First-principles data

| Compound | Space group | Case | Method | On-site force constant of Ta (softest direction) [eV/Å²] | On-site force constant of Ta (intermediate direction) [eV/Å²] | On-site force constant of Ta (stiffest direction) [eV/Å²] |
|---|---|---|---|---|---|---|
| monoclinic HfO2 | - | tantalum on the hafnium site, in the q = +1 charge state | r²SCAN | 30.0 | 30.4 | 31.6 |
| 3C-SiC | F-43m | Ta on C's site, charge +3, Ta relaxed off the site, like an interstitial beside a vacancy | HSE | 28.2 | 41.3 | 41.3 |